Crystal	Space group	Theory	Average volume per atom [Å^3/atom]
GaHfMn	Amm2	DFT (r2SCAN)	16.2